Computed values

## I4/mcm Mo2B(101) on F-43m GaSb(110)
r²SCAN+rVV10 results
remark: this method failed a lab check: work of separation
interfacial work of separation: 2.67 J m⁻²

## trigonal MgCl2(0001)/cubic ZnS(110) heterojunction
r²SCAN+rVV10 with HSE06 band edges results
valence band discontinuity ΔEv (positive if higher in MgCl2): -2.19 eV
conduction band discontinuity ΔEc (positive if higher in MgCl2): 1.41 eV

## tetragonal BiOCl(001)/orthorhombic Bi2SiO5(100) heterojunction
r²SCAN+rVV10 with HSE06 band edges results
valence band discontinuity ΔEv (positive if higher in BiOCl): -0.418 eV
conduction band discontinuity ΔEc (positive if higher in BiOCl): -0.792 eV

## F6LuNa3 in R3
HSE06 hybrid DFT results
theoretical lowest direct bandgap: 8.63 eV

## cubic KBr(100)/cubic TmN(100) heterojunction
r²SCAN+rVV10 with HSE06 band edges results
remark: 4f levels left out
valence band discontinuity ΔEv (positive if higher in KBr): -3.42 eV
conduction band discontinuity ΔEc (positive if higher in KBr): 1.16 eV

## I41/a CaMoO4(001) on C2/c YNbO4(010)
r²SCAN+rVV10 with HSE06 band edges results
valence band discontinuity ΔEv (positive if higher in CaMoO4): -0.313 eV
conduction band discontinuity ΔEc (positive if higher in CaMoO4): -0.677 eV

## GePd8 in I4/mmm
r2SCAN meta-GGA results
ρ: 11.51 g/cm3
signed distance to the hull of all other phases (positive above): 42 meV atom⁻¹
atomization energy per atom: 4.24 eV per atom
N(EF): 1.16 per eV per atom

## PPd3 in Pnma
r2SCAN meta-GGA results
net magnetic moment μ: 0.00 μB/atom

## cubic CoSi2(111)/orthorhombic MoP2(010) stack
r²SCAN+rVV10 results
interfacial work of separation: 2.06 J m⁻²
minimum interfacial distance: 2.15 angstrom
work function difference (CoSi2 minus MoP2): 0.302 eV

## monolayer PtO2 stacked on monolayer PdS2
r²SCAN+rVV10 with HSE06 band edges results
remark: this method failed a lab check: barrier for holes
valence band discontinuity ΔEv (positive if higher in PdS2): 1.83 eV

## Mg2NdPt in Cmcm
r2SCAN meta-GGA results
volume: 22.7 Å3/atom

## P42/mnm SnO2(101) on Cmc21 Mg2PN3(100)
r²SCAN+rVV10 results
interfacial work of separation: 2.40 J m⁻²
minimum interfacial distance: 1.90 angstrom
interface dipole: 3.21 eV

## cubic SrTe(100)/rhombohedral GaBO3(10-11) stack, lattice match 2
r²SCAN+rVV10 results
interfacial work of separation: 1.10 J m⁻²
minimum interfacial distance: 2.48 angstrom
interface dipole: -0.706 eV

## AgTaO3/SrHfO3 heterostructure grown on NdScO3(001)
a dielectric-dependent hybrid+SOC results
remark: this method failed a lab check: barrier for electrons
conduction band discontinuity ΔEc (positive if higher in SrHfO3): 2.11 eV

## cubic NbC(100)/tetragonal FePt(101) stack, lattice match 2
r²SCAN+rVV10 results
interfacial work of separation: 2.61 J m⁻²
minimum interfacial distance: 2.04 angstrom
work function difference (NbC minus FePt): -1.07 eV

## orthorhombic Pd2B(010)/tetragonal MgSb2O6(100) stack
r²SCAN+rVV10 results
remark: this method failed a lab check: work of separation
interfacial work of separation: 3.21 J m⁻²